Calculated properties

formula  case  theory  remark  result
polar o-phase (Pca21) HfO2 (110) film with 4 layers of metal ions and vacuum on both sides  polar axis c, bare  PBEsol on r²SCAN+rVV10 geometries  not checked against measurements  surface energy γ (mean of both faces) 1.60 J m⁻²; excess energy over the monoclinic bulk crystal (space group P21/c) 972.1 meV per cation; ΔE_bulk of the parent phase relative to the m-phase (P21/c) 60.0 meV per cation; abs(E_vac(top face) − E_vac(bottom face)) 0.00 eV
polar o-phase (Pca21) ZrO2 (001) film with 12 layers of metal ions and vacuum on both sides  polar axis c, with 1 × (OH⁻ added on the positive face and H⁺ added on the negative face) per 27 Å² cell  one-shot HSE06 on r²SCAN+rVV10 orbitals and geometries  not checked against measurements  surface energy γ (mean of both faces, relative to the crystal and free H2O at 0 K) 1.19 J m⁻²; total energy referenced to the bulk monoclinic (P21/c) crystal and isolated H2O molecules at T = 0 K 227.8 meV per cation; ΔE_bulk of the parent phase relative to the m-phase (P21/c) 62.4 meV per cation